Calculated properties

Task: estimate the r²SCAN result for B3 aluminum arsenide (ε_biax = -0.75% in the (001) plane).
Answer: strain energy per atom 1.002 meV atom⁻¹ and average of the two in-plane principal stresses (tension taken as positive) -0.926 GPa

Task: estimate the PET-OMAD-S (machine-learned potential) result for nickel disilicide (Fm-3m, #225) (under +4.5% shear between [001] and [110]).
Answer: strain energy per atom 4.275 meV atom⁻¹ and shear stress 2.375 GPa